Simulation summary

Boltzmann equation in the hybrid HSE06, with Se's mass set to 127.6 gives stannite-type CuGaSe4Zn2 (temperature: 300, grain: 20, mass of: Se, mass: 127.6) an orientationally averaged lattice thermal conductivity κ_lat with boundary scattering in 20 nm grains and a modified mass for one element (HSE06-BTE, T = 300 K) of 2.18 W/mK.
Boltzmann equation in the hybrid HSE06, with Sc's mass set to 69.7 predicts that orthorhombic perovskite NdO3Sc (temperature: 300, grain: 20, mass of: Sc, mass: 69.7) has an orientationally averaged lattice thermal conductivity κ_lat with boundary scattering in 20 nm grains and a modified mass for one element (HSE06-BTE, T = 300 K) of 2.02 W/mK.